Calculations on Mo2S2SeTe (No. 8) with PET-OMAD-S+D3(BJ) (machine-learned potential) yield a formation energy of -0.77 eV/atom.
With r2SCAN meta-GGA, we obtain for Ba2MgIn3 (Cm) (at 2 GPa) a computed band gap of 0.00 eV.
Calculations on cubic Sr2Si with PBE0 yield a computed band gap of 1.40 eV.
With vdW-DF-cx, we obtain for ordered IrIn0.5Ga0.5 (No. 123) (remark: doubtful: it includes the strain energy of another functional's geometry) a formation energy of -0.20 eV/atom.
Calculations on SnZr2Ag (No. 139) with MACE-MPA-0 (machine-learned potential) yield a formation energy of -0.32 eV/atom.
With r2SCAN+rVV10, we obtain for HfPb2GeO8 (Pmmm) a computed band gap of 0.49 eV.
Calculations on SrCaC2O6 (R-3) with MACE-MPA-0 (machine-learned potential) yield a shear modulus (Hill average) of 26.99 GPa, a Young's modulus (Hill average) of 71.55 GPa, a highest zone-centre vibration of the computed cell of 1397 cm⁻¹, a Poisson's ratio (Hill average) of 0.325, a longitudinal speed of sound in a polycrystal of 5.882 km/s and a transverse speed of sound in a polycrystal of 2.993 km/s.
With HSE06 hybrid DFT, we obtain for Sc2Ba2O5 (No. 123) (pressurized to 9 GPa) a computed band gap of 3.04 eV.
With DFT (PBEsol), we obtain for CdHg2Zn2S5 (R3m) a volume of 22.7 Å³/atom.
Calculations on ordered Sn0.5Si0.5O2 (No. 82) (under biaxial strain of +4.5% in the (001) plane, other dimensions fixed) with HSE06 hybrid DFT yield a computed band gap of 5.15 eV.
With DFT (PBEsol), we obtain for ordered Sn0.125Ge0.25Si0.625 (No. 25) (-2.4% biaxial strain parallel to (100)) an energy relative to the unstrained cell of 13.60 meV/atom and a mean in-plane stress, positive in tension of -3.969 GPa.
In experiments on GaCuO2 (R-3m), the density is 6.034 g/cm³ (X-ray). Calculations on 2H-GaCuO2 with r2SCAN meta-GGA yield a lattice constant a of 2.973 Å, a lattice constant c of 11.46 Å, a density of 6.254 g/cm³ and a mean distance to the nearest neighbour of 1.890 Å.
With optB88-vdW, we obtain for Sn2HfTe6 (No. 164) a lowest optical phonon at the zone centre (negative if imaginary) of 10.21 cm⁻¹.
With DFT-LDA, we obtain for NiIrSi (No. 131) a volume of 13.3 Å³/atom.
With HSE06 hybrid DFT, we obtain for In2GaAlSb4 (R3m) a computed smallest direct gap of 0.461 eV.
Calculations on Zn5CdMgS7 (No. 160) with r2SCAN meta-GGA yield a hole mass (harmonic mean over directions) of 0.621 m_e.